Compound, System, Method, Remark, Result
clean C54-TiSi₂(001), "Cl atom (bonded to Mo, and to Ti of the surface; one of 2 alike) of intact adsorbed MoO2Cl2, surface coverage 0.64 nm⁻²", PBEsol ΔSCF on r2SCAN+rVV10 geometries, "not checked against measurements; the thin slab distorts; the surface is metastable, as it has a lower form; partly dissociated, with a bond stretched by over 18%; at best metastable, as a reacted form is lower", Cl 2p3/2 binding energy shift relative to Cl bonded to Mo in gas-phase MoO₂Cl₂ (work function of the adsorbate-free surface added) -4.04 eV
bare α-Al2O3(0001), "Cl atom (in BCl2; bonded to B, and to Al of the surface; one of 2 alike) of reacted BCl3 (split into BCl2 (on Al and O) and Cl (on Al)), coverage 0.73 per nm²", HSE06 ΔSCF on r2SCAN+rVV10 geometries, not checked against measurements; other products may be lower, Cl 2p3/2 XPS chemical shift referenced to the Cl atom bonded to B in the free BCl₃ molecule -2.00 eV
bare RuAl(110), "Cl atom (in BCl2; bonded to B, and to Ru of the surface; one of 2 alike) of reacted BCl3 (split into BCl2 (on Ru) and Cl (on Al and Ru)), coverage 1.00 per nm²", RPBE ΔSCF on r2SCAN+rVV10 geometries, not checked against measurements; other products may be lower, Cl 2p3/2 binding energy shift relative to Cl bonded to B in gas-phase BCl₃ (work function of the adsorbate-free surface added) -2.97 eV
bare amorphous InGaZnO₄ substrate, "Cl atom (bonded to Mo, and to In of the surface) of intact adsorbed MoO2Cl2, surface coverage 0.86 nm⁻²", HSE06 ΔSCF on r2SCAN+rVV10 geometries, "not checked against measurements; one small patch, and a learned potential made the glass; partly dissociated, with a bond stretched by over 18%; at best metastable, as a reacted form is lower", Cl 2p3/2 XPS chemical shift referenced to the Cl atom bonded to Mo in the free MoO₂Cl₂ molecule -1.63 eV
Mo(110) with one threefold-site O atom per two top-layer Mo atoms (2×1 periodicity), "Cl atom (in Cl4Ta; bonded to Ta; one of 2 alike) of reacted TaCl5 (split into Cl4Ta (on Mo and O) and Cl (on Mo)), surface coverage 0.89 nm⁻²", RPBE ΔSCF on r2SCAN+rVV10 geometries, not checked against measurements; other products may be lower, Cl 2p3/2 CLS w.r.t. site-averaged Ta-bound Cl in TaCl₅(g) (adsorbate-free surface WF added) -2.47 eV
"SiO₂(101) (α-cristobalite, single SiOH: 4.9 nm⁻²)", "Cl atom (in Cl2H2NZr; bonded to Zr; one of 2 alike) of the adsorbed product of the step O-ZrCl3* + NH3 → O-ZrCl2(NH2)* + HCl (earlier: ZrCl4 binds at O-H and loses Cl as HCl), surface coverage 0.61 nm⁻²", PBEsol ΔSCF on r2SCAN+rVV10 geometries, not checked against measurements; the product may have lower forms, Cl 2p3/2 XPS chemical shift referenced to the Cl atom bonded to Zr in the free ZrCl₄ molecule -1.28 eV
"dimerized Si(100) (2×1) with a monolayer of H, one on each dimer atom", "Cl atom (in Cl2Si; bonded to Si; one of 2 alike) of reacted SiCl2 (inserted into a surface Si-Si bond), surface coverage 0.85 nm⁻²", PBEsol ΔSCF on r2SCAN+rVV10 geometries, not checked against measurements; other products may be lower, Cl 2p3/2 XPS chemical shift referenced to the Cl atom bonded to Si in the free SiCl₂ molecule -2.26 eV
surface-fluorinated (-111)-oriented monoclinic HfO₂ (fluorine areal density 18.3 nm⁻²), "Cl atom (bonded to Hf, and to Hf of the surface) of intact adsorbed HfCl4, surface coverage 0.76 nm⁻²", PBEsol ΔSCF on r2SCAN+rVV10 geometries, "not checked against measurements; the surface is metastable, as it has a lower form; partly dissociated, with a bond stretched by over 18%; a bond of the surface opens", Cl 2p3/2 XPS chemical shift referenced to the Cl atom bonded to Hf in the free HfCl₄ molecule -0.76 eV